First-principles data

the gas-phase ligand exchange Pt(CH3)2(cod) + Al(CH3)2Cl → Pt(CH3)(cod)Cl + Al(CH3)3 (cod: 1,5-cyclooctadiene) was studied in ωB97X-D3(BJ), where its Pt-C distance (reacting bond in the first reactant) equals 2.06 Å, its Pt-C Mayer bond order (reacting bond in the first reactant) equals 0.93, its Hirshfeld charge on the Pt in the first reactant equals 0.36 e, its Al-Cl distance (reacting bond in the second reactant) equals 2.11 Å, its Al-Cl Mayer bond order (reacting bond in the second reactant) equals 1.14 and its Hirshfeld charge on the Al in the second reactant equals 0.58 e.

the gas-phase ligand exchange Pt(CH3)3Cp + Zn(C2H5)2 → Pt(C2H5)(CH3)2Cp + Zn(C2H5)(CH3) was studied in ωB97X-D3(BJ), where its Pt-C distance (new bond in the first product) equals 2.05 Å, its Pt-C Mayer bond order (new bond in the first product) equals 0.91, its Hirshfeld charge on the Pt in the first product equals 0.49 e, its Zn-C distance (new bond in the second product) equals 1.94 Å, its Zn-C Mayer bond order (new bond in the second product) equals 1.01 and its Hirshfeld charge on the Zn in the second product equals 0.48 e.

Within ωB97X-D3(BJ), the product complex of the gas-phase ligand exchange Pt(CH3)2(cod) + SiCl4 → Pt(CH3)(cod)Cl + SiCl3CH3 (singlet; cod: 1,5-cyclooctadiene) is found to have a Pt-C distance (bond that the reaction breaks) of 4.47 Å, a Pt-C Mayer bond order (bond that the reaction breaks) of 0.00, a Si-Cl distance (bond that the reaction breaks) of 4.45 Å, a Si-Cl Mayer bond order (bond that the reaction breaks) of 0.00, a Pt-Cl distance (bond that the reaction forms) of 2.31 Å and a Pt-Cl Mayer bond order (bond that the reaction forms) of 0.74.